Computed values

[r²SCAN] the Σ21 (111) twist grain boundary in diamond-cubic C: shortest C-C distance = 1.44 Å